Calculations on one Ne atom in organosilicate glass (SiCOH) with CH2 as a quarter of its bridges (modelled as Si32C16O48H32) (at one cell's lowest site, centred 2.75 Å from the nearest atom of the undisturbed glass, closest contact Ne to H 2.76 Å, at rest) with r2SCAN+rVV10 (remark: the glass is a bond-switching model) yield an ω$_{harm}$ of the guest (highest mode, fixed host) of 70 cm-1, a harmonic wavenumber ν̃ of the 2nd highest guest mode in a rigid glass matrix of 60 cm-1 and an ω$_{harm}$ of the guest (3rd highest mode, fixed host) of 30 cm-1.
Calculations on one H2O molecule in amorphous Si2N2O (at one cell's bottleneck, in a ring of 7 Si, 6 N and 1 O atoms, centred 0.96 Å from the nearest atom of the undisturbed glass, closest contact H to O 1.38 Å, at the transition state) with r2SCAN+rVV10 (remark: a learned potential made the glass; for the intact gas, which may also react with the glass) yield an ω$_{harm}$ of the guest (highest mode, fixed host) of 3160 cm-1, a harmonic wavenumber ν̃ of the 2nd highest guest mode in a rigid glass matrix of 2730 cm-1, an ω$_{harm}$ of the guest (3rd highest mode, fixed host) of 1680 cm-1, a harmonic wavenumber ν̃ of the 4th highest guest mode in a rigid glass matrix of 980 cm-1, a harmonic wavenumber ν̃ of the 5th highest guest mode in a rigid glass matrix of 900 cm-1 and a harmonic wavenumber ν̃ of the 6th highest guest mode in a rigid glass matrix of 850 cm-1.
Calculations on one Ne atom in glassy HfO$_2$ (at rest in the lowest-energy site of one cell, centered 2.54 Å from the nearest atom of the pristine glass, shortest contact Ne–O 2.60 Å) with r2SCAN+rVV10 (remark: a learned potential made the glass) yield an ω$_{harm}$ of the guest (highest mode, fixed host) of 200 cm-1, a harmonic wavenumber ν̃ of the 2nd highest guest mode in a rigid glass matrix of 150 cm-1 and an ω$_{harm}$ of the guest (3rd highest mode, fixed host) of 100 cm-1.
Calculations on one He atom in SiN:H (amorphous, H content 20 at.%, model Si$_{44}$N$_{62}$H$_{26}$) (in the transition state at the diffusion bottleneck of one model cell, within a ring of 8 silicon and 8 nitrogen atoms, centred 1.79 Å from the nearest atom of the undistorted glass, with a closest contact of 1.99 Å between He and H) with r2SCAN+rVV10 (remark: the glass is a bond-switching model) yield an ω$_{harm}$ of the guest (highest mode, fixed host) of 550 cm-1 and a harmonic wavenumber ν̃ of the 2nd highest guest mode in a rigid glass matrix of 430 cm-1.
Calculations on one H2O molecule in borophosphosilicate glass with three B and two P to 14 Si (modelled as Si28B6P4O75) (at one cell's bottleneck, in a ring of 6 Si, 3 B, 1 P and 10 O atoms, centred 1.98 Å from the nearest atom of the undisturbed glass, closest contact H to O 1.77 Å, at the transition state) with r2SCAN+rVV10 (remark: the glass is a bond-switching model) yield an ω$_{harm}$ of the guest (highest mode, fixed host) of 3790 cm-1, a harmonic wavenumber ν̃ of the 2nd highest guest mode in a rigid glass matrix of 3700 cm-1, an ω$_{harm}$ of the guest (3rd highest mode, fixed host) of 1630 cm-1, a harmonic wavenumber ν̃ of the 4th highest guest mode in a rigid glass matrix of 550 cm-1, a harmonic wavenumber ν̃ of the 5th highest guest mode in a rigid glass matrix of 500 cm-1 and a harmonic wavenumber ν̃ of the 6th highest guest mode in a rigid glass matrix of 380 cm-1.
With r2SCAN+rVV10, we obtain for one H2 molecule in amorphous sp²-bonded BN (at one cell's lowest site, centred 3.05 Å from the nearest atom of the undisturbed glass, closest contact H to B 2.97 Å, at rest) (remark: the glass is a bond-switching model; for the intact gas, which may also react with the glass) an ω$_{harm}$ of the guest (highest mode, fixed host) of 4330 cm-1, a harmonic wavenumber ν̃ of the 2nd highest guest mode in a rigid glass matrix of 260 cm-1, an ω$_{harm}$ of the guest (3rd highest mode, fixed host) of 180 cm-1, a harmonic wavenumber ν̃ of the 4th highest guest mode in a rigid glass matrix of 170 cm-1 and a harmonic wavenumber ν̃ of the 5th highest guest mode in a rigid glass matrix of 130 cm-1.
With r2SCAN+rVV10, we obtain for one NO molecule in glassy Si$_4$O$_5$N$_2$ (at one cell's bottleneck, in a ring of 7 Si, 2 N and 5 O atoms, centred 1.81 Å from the nearest atom of the undisturbed glass, closest contact N to O 2.17 Å, at the transition state) (remark: a learned potential made the glass; the search can miss sites where the gas takes an electron or reacts) an ω$_{harm}$ of the guest (highest mode, fixed host) of 1900 cm-1, a harmonic wavenumber ν̃ of the 2nd highest guest mode in a rigid glass matrix of 370 cm-1, an ω$_{harm}$ of the guest (3rd highest mode, fixed host) of 370 cm-1, a harmonic wavenumber ν̃ of the 4th highest guest mode in a rigid glass matrix of 240 cm-1 and a harmonic wavenumber ν̃ of the 5th highest guest mode in a rigid glass matrix of 200 cm-1.
Calculations on one Ar atom in glassy SiO$_2$ (at rest in the lowest-energy site of one cell, centered 3.38 Å from the nearest atom of the pristine glass, shortest contact Ar–O 3.40 Å) with r2SCAN+rVV10 (remark: a learned potential made the glass) yield an ω$_{harm}$ of the guest (highest mode, fixed host) of 70 cm-1 and a harmonic wavenumber ν̃ of the 2nd highest guest mode in a rigid glass matrix of 40 cm-1.
With r2SCAN+rVV10, we obtain for one N2 molecule in OH-containing amorphous SiO$_2$ (OH/Si molar ratio 1/6, cell composition Si$_{36}$O$_{75}$H$_6$) (saddle-point configuration at one amorphous cell's Si7O7 ring bottleneck, nearest atom 2.01 Å from the center in the gas-free matrix, minimum penetrant–matrix distance N–O 2.50 Å) (remark: the glass is a bond-switching model) an ω$_{harm}$ of the guest (highest mode, fixed host) of 2490 cm-1, a harmonic wavenumber ν̃ of the 2nd highest guest mode in a rigid glass matrix of 290 cm-1, an ω$_{harm}$ of the guest (3rd highest mode, fixed host) of 230 cm-1, a harmonic wavenumber ν̃ of the 4th highest guest mode in a rigid glass matrix of 210 cm-1 and a harmonic wavenumber ν̃ of the 5th highest guest mode in a rigid glass matrix of 180 cm-1.
Calculations on one He atom in amorphous SiBCN containing 8 atomic percent hydrogen (modeled as Si$_{28}$B$_{24}$N$_{54}$C$_8$H$_{10}$) (at rest in the lowest-energy site of one cell, centered 2.6 Å from the nearest atom of the pristine glass, shortest contact He–H 2.60 Å) with r2SCAN+rVV10 (remark: the glass is a bond-switching model) yield an ω$_{harm}$ of the guest (highest mode, fixed host) of 160 cm-1, a harmonic wavenumber ν̃ of the 2nd highest guest mode in a rigid glass matrix of 90 cm-1 and an ω$_{harm}$ of the guest (3rd highest mode, fixed host) of 70 cm-1.
Calculations on one H2O molecule in amorphous SiOCN containing 11 atomic percent hydrogen (modeled as Si$_{40}$O$_{40}$N$_{18}$C$_{10}$H$_{14}$) (at rest in the lowest-energy site of one cell, centered 1.97 Å from the nearest atom of the pristine glass, shortest contact H–O 1.88 Å) with r2SCAN+rVV10 (remark: the glass is a bond-switching model; for the intact gas, which may also react with the glass) yield an ω$_{harm}$ of the guest (highest mode, fixed host) of 3660 cm-1, a harmonic wavenumber ν̃ of the 2nd highest guest mode in a rigid glass matrix of 3590 cm-1, an ω$_{harm}$ of the guest (3rd highest mode, fixed host) of 1640 cm-1, a harmonic wavenumber ν̃ of the 4th highest guest mode in a rigid glass matrix of 600 cm-1, a harmonic wavenumber ν̃ of the 5th highest guest mode in a rigid glass matrix of 560 cm-1 and a harmonic wavenumber ν̃ of the 6th highest guest mode in a rigid glass matrix of 470 cm-1.
With r2SCAN+rVV10, we obtain for one CO2 molecule in phosphosilicate glass with one P to eight Si (modelled as Si32P4O74) (at one cell's lowest site, centred 2.64 Å from the nearest atom of the undisturbed glass, closest contact C to O 2.68 Å, at rest) (remark: the glass is a bond-switching model) a harmonic wavenumber ν̃ of the 7th highest guest mode in a rigid glass matrix of 130 cm-1, a harmonic wavenumber ν̃ of the 8th highest guest mode in a rigid glass matrix of 110 cm-1 and a harmonic wavenumber ν̃ of the 9th highest guest mode in a rigid glass matrix of 60 cm-1.